According to optB88-vdW, the (010) surface plane of roterbärite (CuPdBiSe3) (d_slab = 11.9 Å) has a valence band maximum below the vacuum level of 5.34 eV.
According to HSE03, the (010) surface plane of beta-NaGaO2 (d_slab = 3.6 Å) has a valence band maximum below the vacuum level of 6.23 eV.
According to TPSS, a two-dimensional crystal of Ta2WMoO11 (R3m, rhombohedral) (2L) (remark: doubtful) has a valence band maximum below the vacuum level of 8.96 eV.
At the WC level, the (100) surface of In5AsSb4 (I-4) (5.1 Å film) shows a valence band maximum below the vacuum level of 4.36 eV.
At the r2SCAN level, the (010) surface plane of TlCNS (Pbcm, orthorhombic) (d_slab = 13.3 Å) shows a valence band maximum below the vacuum level of 5.89 eV.
According to r2SCAN+D3(BJ), a two-dimensional crystal of ordered W0.4Mo0.6S0.8Se1.2 (Cm, monoclinic) (2L) (remark: doubtful) has a valence band maximum below the vacuum level of 5.32 eV.
According to HSE06+D3(BJ), a two-dimensional crystal of ordered PtS0.75Se0.75Te0.5 (Cm, monoclinic) (2L) (remark: doubtful) has a valence band maximum below the vacuum level of 5.54 eV.
According to PBEsol, the (100) surface plane of ordered In0.4Ga0.6As0.4Sb0.6 (Imm2, orthorhombic) (d_slab = 8.6 Å) has a valence band maximum below the vacuum level of 4.55 eV.
At the r2SCAN+D3(BJ) level, the (010) surface plane of Bi2InO4F (C2/m, monoclinic) (d_slab = 3.4 Å) shows a valence band maximum below the vacuum level of 6.63 eV.
According to TASK, the (010) surface plane of Sr5N2S2 (C2/m, monoclinic) (d_slab = 9.7 Å) has a valence band maximum below the vacuum level of 2.46 eV.
According to LDA, the (100) surface plane of PtGeS (Pca2_1, orthorhombic) (d_slab = 8.8 Å) has a valence band maximum below the vacuum level of 5.07 eV.
According to HISS, the (010) surface plane of ordered CdS0.75Se0.25 (Pmn2_1, orthorhombic) (d_slab = 14.4 Å) has a valence band maximum below the vacuum level of 6.72 eV.
According to r2SCAN, the (100) surface of Ca2ZnO3 (Immm) (9.7 Å film) has a valence band maximum below the vacuum level of 3.98 eV.
According to HISS+SOC, the (100) surface plane of CsGaH4 (Pnma, orthorhombic) (d_slab = 14.8 Å) has a valence band maximum below the vacuum level of 7.24 eV.
According to r2SCAN, the (010) surface of InGa3AlSb5 (Cm) (4.4 Å film) has a valence band maximum below the vacuum level of 5.11 eV.
At the vdW-DF3-opt2 level, a neutral oxygen vacancy (V_O) (site 1 of 3) in a sheet of PdN2O6 (periodic cell with 36 atoms) (remark: doubtful: it relaxed to a cell whose proportions differ from the given one's by over 8%) shows a valence band maximum below the vacuum level of 7.26 eV.
According to SG4, the (001) surface of Cs2MoO2S2 (C2/c) (8.7 Å film) has a valence band maximum below the vacuum level of 5.40 eV.
According to SG4, the (010) surface plane of K2HgTe2 (C2/m, monoclinic) (d_slab = 3.5 Å) has a valence band maximum below the vacuum level of 4.36 eV.
At the HSE12s level, the (010) surface of Rb2CuVS4 (Fddd) (13.2 Å film) shows a valence band maximum below the vacuum level of 4.99 eV.
According to HSE06, the (010) surface of Ag2SnTe3 (Fdd2) (20.3 Å film) has a valence band maximum below the vacuum level of 5.35 eV.
At the PBEsol level, the (010) surface plane of CsHg2InSe4 (I222, orthorhombic) (d_slab = 12.6 Å) shows a valence band maximum below the vacuum level of 5.70 eV.
According to HSE06, a two-dimensional crystal of MnPtSe4 (C2/m, monoclinic) (1 ML) (remark: not the ground state) has a valence band maximum below the vacuum level of 5.55 eV.
At the WC level, the (100) surface of Pb2SnSe3 (Cmmm) (9.1 Å film) shows a valence band maximum below the vacuum level of 4.18 eV.
At the HISS level, the (010) surface plane of Ca2LaTaO6 (C2/m, monoclinic) (d_slab = 11.7 Å) shows a valence band maximum below the vacuum level of 6.84 eV.
At the r2SCAN level, the (100) surface plane of ordered Sn0.5Ge0.5 (P2_1, monoclinic) (H-capped slab of thickness 12.6 Å) shows a valence band maximum below the vacuum level of 4.94 eV.
At the optB88-vdW level, the (010) surface plane of InGa3N3As (Cm, monoclinic) (d_slab = 8.7 Å) shows a valence band maximum below the vacuum level of 5.12 eV.
According to mTASK, the (010) surface plane of Na2PtS2 (Immm, orthorhombic) (d_slab = 16.5 Å) has a valence band maximum below the vacuum level of 4.70 eV.
According to PBEsol, the (001) surface plane of Li3Ba2TaN4 (C2/c, monoclinic) (d_slab = 4.8 Å) has a valence band maximum below the vacuum level of 2.50 eV.
According to r2SCAN, the (100) surface plane of BeAg2SnTe4 (I-42m, tetragonal) (d_slab = 9.1 Å) has a valence band maximum below the vacuum level of 4.98 eV.
At the LDA level, the (110) surface plane of Ca2Hf3O8 (C2/m, monoclinic) (d_slab = 16.4 Å) shows a valence band maximum below the vacuum level of 6.28 eV.
According to r2SCAN, the (010) surface plane of BeZnTe2 (Cm, monoclinic) (d_slab = 8.2 Å) has a valence band maximum below the vacuum level of 5.53 eV.
At the HSE06 level, the (100) surface plane of Li3UO4 (I4/mmm, tetragonal) (d_slab = 11.1 Å) (remark: doubtful: the result may owe much to the strain of another method's geometry) shows a valence band maximum below the vacuum level of 3.26 eV.